Simulation summary

Within r2SCAN, MgPb2S2Se (Immm) is found to have an electron effective mass of 0.25 m_0.
TiRu<sub>6</sub>P<sub>4</sub> (P-6m2) was studied in r2SCAN, where its formation energy equals -0.7 eV atom⁻¹.
Within PBEsol+D3(BJ), KNa<sub>2</sub>P (Fm-3m) is found to have a hole conductivity effective mass (directional harmonic mean) of 0.350 m_0, a G<sub>VRH</sub> of 20.84 GPa, a VRH-averaged elastic modulus E of 50.09 GPa, a single-crystal elastic constant C11 of 49.13 GPa and a single-crystal elastic constant C12 of 17.38 GPa.
Within HSE06, Hf<sub>2</sub>IrPtCu<sub>2</sub>Al<sub>2</sub> (P-4m2) is found to have an electronic DOS in a window of about ±0.2 eV centered on the Fermi energy of 0.403 states/eV per atom.